Simulation summary

crystal; symmetry; method; energy of formation [eV/atom]
C6H3O2NCl2; P-1; r²SCAN+rVV10; -0.09